Simulation summary

NiMn2SnO6 in R3, -1.5% biaxial strain in the (0001) plane | MACE-MPA-0 (machine-learned potential) | V/N: 10.9 Å³ per atom